Calculated properties

Crystal  Space group  Theory  Remark  Result
BaSiN2 (010) (Cmce) covered by TiAlN2 (001) (P4/mmm) [rock salt (100)]  -  r²SCAN+rVV10 with HSE06 band edges  this method failed a lab check: a barrier's change between two metals on one substrate  n-type Schottky barrier height 1.70 eV; p-type Schottky barrier height 2.44 eV
Al0.625Ga0.375N/Al0.75Ga0.25N heterostructure (substrate: AlN(10−10))  -  HSE06+SOC  -  band offset CBM(Al0.75Ga0.25N) − CBM(Al0.625Ga0.375N) 0.153 eV; calculated band gap of Al0.625Ga0.375N 4.71 eV; calculated band gap of Al0.75Ga0.25N 4.99 eV
a-ZrO2 with a CoTl metal gate  -  r2SCAN  a learned potential made the glass  Φ_m of the separated electrode 3.69 eV; ideal work of separation with unrelaxed surfaces 0.291 J m⁻²
MoO3 (100) (Pnma)/CdS (100) (F-43m) stack  -  r²SCAN+rVV10 with HSE06 band edges  -  band offset VBM(MoO3) − VBM(CdS) -1.89 eV; band offset CBM(MoO3) − CBM(CdS) -0.796 eV
NdMg2 (111) (Fd-3m)/Mg (10-10) (P6_3/mmc) interface  -  r²SCAN+rVV10  -  work of separation per unit area 1.79 J m⁻²; shortest interfacial contact distance 3.04 Å; work function of NdMg2 minus that of Mg -0.346 eV
R-3m B6O(01-12) on R-3 MgTiO3(01-12)  -  r²SCAN+rVV10  -  work of separation per unit area 2.84 J m⁻²; shortest interfacial contact distance 1.42 Å; interface dipole 1.66 eV
MgMoO4 (110) (C2/m)/AlAs (110) (F-43m) stack  -  r²SCAN+rVV10 with HSE06 band edges  -  band offset VBM(MgMoO4) − VBM(AlAs) -4.05 eV; band offset CBM(MgMoO4) − CBM(AlAs) -0.913 eV
YVO4 (100) (I4_1/amd)/GeTe (111) (Fm-3m) interface  -  r²SCAN+rVV10  -  work of separation per unit area 0.300 J m⁻²; shortest interfacial contact distance 2.06 Å; interface dipole -0.124 eV
F-43m YPtSb(100) on P42/mnm MgTa2O6(100)  -  r²SCAN+rVV10  -  work of separation per unit area 1.04 J m⁻²; shortest interfacial contact distance 2.09 Å; interface dipole -0.944 eV
Fm-3m CaS(100) on Fm-3m Na2O(110), fit 2  -  r²SCAN+rVV10 with HSE06 band edges  -  band offset VBM(CaS) − VBM(Na2O) 0.557 eV; band offset CBM(CaS) − CBM(Na2O) 0.360 eV
NdHg (100) (Pm-3m)/KF (100) (Fm-3m) interface  -  r²SCAN+rVV10  this method failed a lab check: work of separation  work of separation per unit area 0.705 J m⁻²
MgO (001)/Re (0001) interface  -  r²SCAN+rVV10  this method failed a lab check: a work of adhesion's change between two substrates  interface separation energy 0.870 J m⁻²; metal–substrate work of adhesion W_a (not exceeding 2σ_metal) 0.867 J m⁻²; Young–Dupré contact angle 137 °
Co/GaSb (110) interface  -  r²SCAN with HSE06 band edges  this method failed a lab check: a barrier's change between two contacts on one III–V crystal; this method failed a lab check: a barrier's change between two nitrides or other such compounds on Si or Ge  n-type Schottky barrier height 0.355 eV; p-type Schottky barrier height 0.182 eV
ErSi/Si (110) interface  -  r2SCAN  -  interfacial energy 0.963 J m⁻²
4H-SiC covered by a-LaNbO4  -  r²SCAN with hybrid band edges  a learned potential made the glass  hole tunneling barrier 2.35 eV
Hf3Pd2In3  P-62m, no. 189  r2SCAN  the crystal is unstable  energy released on reaction with solid magnesium 0.54 eV per Mg atom